Crystal	System	Theory	Remark	Quadrupole coupling eQVzz/h of ⁷⁵As [MHz]	Field-gradient asymmetry η	Net spin on the atom (in its Voronoi cell) [electrons]	Net s spin on the atom (in its PAW sphere) [electrons]	Net p spin on the atom (in its PAW sphere) [electrons]	Net d spin on the atom (in its PAW sphere) [electrons]
gallium monoarsenide (GaAs)	Cl-for-As substitution, charge +1, spin 1/2, about C3v symmetry, nucleus: As with 4 Ga at 2.44 to 2.46 Å, 2.46 Å from the atom with the most spin, mean of 3 alike	HSE06	this charge is never the stable one	-10.9	0.04	0.058	0.006	0.019	0.003